First-principles data

When ordered CdSiAs1.5P0.5 (space group C2, #5) is calculated with r²SCAN shifted to the HSE06 gap, the static refractive index n(0) is 3.21, the electronic dielectric constant is 10.3, the RI at 589 nm is 3.81, the long-wavelength birefringence is 0.035, the birefringence at a wavelength of 589 nm is 0.033 and the absorption threshold for vertical transitions at α = 1 μm⁻¹ is 2.00 eV.

We ran r²SCAN+rVV10 shifted to the HSE06 gap on Li2CeAcTe4 (lithium cerium actinium telluride) (space group P2/m, #10) and found that its static refractive index n(0) is 2.58, its electronic dielectric constant is 6.67, its RI at 589 nm is 2.83, its long-wavelength birefringence is 0.062, its birefringence at a wavelength of 589 nm is 0.081 and its absorption threshold for vertical transitions at α = 1 μm⁻¹ is 2.56 eV.

When Rb2LaPuTe4 (rubidium lanthanum plutonium telluride) (space group P2/m, #10) is calculated with r²SCAN+rVV10 shifted to the HSE06 gap, the static refractive index n(0) is 2.36, the electronic dielectric constant is 5.56, the RI at 589 nm is 2.60, the long-wavelength birefringence is 0.194, the birefringence at a wavelength of 589 nm is 0.325 and the absorption threshold for vertical transitions at α = 1 μm⁻¹ is 2.11 eV.

When C10H12BrNO3 (space group P21, #4) is calculated with r²SCAN+rVV10 shifted to the HSE06 gap, the static refractive index n(0) is 1.70, the electronic dielectric constant is 2.90, the RI at 589 nm is 1.74, the long-wavelength birefringence is 0.260, the birefringence at a wavelength of 589 nm is 0.291 and the Abbe no. is 31.

When MnTiV4O12 (manganese titanium vanadium oxide) (space group C2, #5) is calculated with r²SCAN+U shifted to the HSE06 gap, the static refractive index n(0) is 2.16, the electronic dielectric constant is 4.68, the RI at 589 nm is 2.31, the long-wavelength birefringence is 0.089, the birefringence at a wavelength of 589 nm is 0.097 and the absorption threshold for vertical transitions at α = 1 μm⁻¹ is 2.48 eV.

When KCoZnH6 (potassium cobalt zinc hydride) (space group P312, #149) is calculated with r²SCAN shifted to the HSE06 gap, the static refractive index n(0) is 1.86, the electronic dielectric constant is 3.45, the RI at 589 nm is 1.90, the long-wavelength birefringence is 0.177, the birefringence at a wavelength of 589 nm is 0.202 and the Abbe no. is 28.

When Ba3H2As4O14 (space group C2/c) is calculated with r²SCAN shifted to the HSE06 gap, the static refractive index n(0) is 1.70, the electronic dielectric constant is 2.89, the RI at 589 nm is 1.72, the long-wavelength birefringence is 0.033, the birefringence at a wavelength of 589 nm is 0.034 and the Abbe no. is 54.

When BaMgB2O5 (space group P21/c, #14) is calculated with r²SCAN shifted to the HSE06 gap, the static refractive index n(0) is 1.67, the electronic dielectric constant is 2.78, the RI at 589 nm is 1.68, the long-wavelength birefringence is 0.057, the birefringence at a wavelength of 589 nm is 0.060 and the Abbe no. is 66.

We ran r²SCAN+rVV10 shifted to the HSE06 gap on NbIBr3 (space group Immm, #71) and found that its static refractive index n(0) is 2.53, its electronic dielectric constant is 6.41, its RI at 589 nm is 3.06, its long-wavelength birefringence is 0.360, its birefringence at a wavelength of 589 nm is 0.676 and its absorption threshold for vertical transitions at α = 1 μm⁻¹ is 1.73 eV.

When ZrH2I2Br2 (space group C2/m, #12) is calculated with r²SCAN+rVV10 shifted to the HSE06 gap, the static refractive index n(0) is 2.20, the electronic dielectric constant is 4.86, the RI at 589 nm is 2.64, the long-wavelength birefringence is 0.155, the birefringence at a wavelength of 589 nm is 0.823 and the absorption threshold for vertical transitions at α = 1 μm⁻¹ is 2.07 eV.

When CaLa2S4 (I-43d) is measured, the refractive index is 2.6 (single crystal, long-wavelength electronic limit n_inf, extrapolated). We ran r²SCAN shifted to the HSE06 gap on calcium lanthanum sulfide (space group I-42d, #122) and found that its static refractive index n(0) is 2.53, its electronic dielectric constant is 6.41, its RI at 589 nm is 2.69, its long-wavelength birefringence is 0.025, its birefringence at a wavelength of 589 nm is 0.029 and its Abbe no. is 12.

When Li3PdF6 (lithium palladium fluoride) (space group R-3, #148) is calculated with r²SCAN shifted to the HSE06 gap, the static refractive index n(0) is 1.61, the electronic dielectric constant is 2.60, the RI at 589 nm is 1.84, the long-wavelength birefringence is 0.001, the birefringence at a wavelength of 589 nm is 0.134 and the absorption threshold for vertical transitions at α = 1 μm⁻¹ is 2.17 eV.

When C24H24BN (space group I-42m) is calculated with r²SCAN+rVV10 shifted to the HSE06 gap, the static refractive index n(0) is 1.75, the electronic dielectric constant is 3.06, the RI at 589 nm is 1.80, the long-wavelength birefringence is 0.079, the birefringence at a wavelength of 589 nm is 0.090 and the Abbe no. is 23.

We ran r²SCAN+rVV10 shifted to the HSE06 gap on CsKGeSe2S (space group C2/m) and found that its static refractive index n(0) is 2.03, its electronic dielectric constant is 4.13, its RI at 589 nm is 2.12, its long-wavelength birefringence is 0.166, its birefringence at a wavelength of 589 nm is 0.203 and its Abbe no. is 15.

When NaTlSrF6 (sodium thallium strontium fluoride) (space group P-31c, #163) is calculated with r²SCAN shifted to the HSE06 gap, the static refractive index n(0) is 1.47, the electronic dielectric constant is 2.16, the RI at 589 nm is 1.48, the long-wavelength birefringence is 0.018, the birefringence at a wavelength of 589 nm is 0.019 and the Abbe no. is 55.

When Li4ErY3Se8 (space group R-3m) is calculated with r²SCAN shifted to the HSE06 gap, the static refractive index n(0) is 2.46, the electronic dielectric constant is 6.03, the RI at 589 nm is 2.62, the long-wavelength birefringence is 0.099, the birefringence at a wavelength of 589 nm is 0.136 and the absorption threshold for vertical transitions at α = 1 μm⁻¹ is 3.54 eV.